DFT results

transition-state theory on optB88-vdW//r²SCAN+rVV10 (no better than guessing on published processes) predicts that the initial uptake of MoO2Cl2 after the inhibitor 1,2,4-triazole (100 Pa; a full layer wherever it stays) on bare Mo(110) versus amorphous Si3N4 with surface densities of 4.3 nm⁻² NH2 and 4.3 nm⁻² NH (precursor at 10 Pa) (remark: r2SCAN+rVV10 missed its lab check on sticking probabilities; first steps on ideal surfaces, not a film's selectivity; one patch of a glass that a learned potential made; the limits are for a further step that takes 1 s or no time; the slab has a lower form; this approach missed its lab check on selectivity; uptake on Mo(110) may be too high) has a lower limit of log10 r_uptake(Mo(110)) − log10 r_uptake(Si3N4) at 550 °C of 4.7 and an upper limit of log10 of the uptake rate on Mo(110) over that on Si3N4 at 550 °C of 7.3.